Computed values

- an isolated pair of neutral Ar and Ag atoms, lowest electronic state found, head-on collision, by centre-of-mass energy: scalar-relativistic PBE0 (remark: not checked against measurements) r_min at 1 eV 2.236 Å, r_min at 3 eV 1.927 Å, r_min at 10 eV 1.618 Å, r_min at 30 eV 1.344 Å, r_min at 100 eV 1.046 Å, r_min at 300 eV 0.809 Å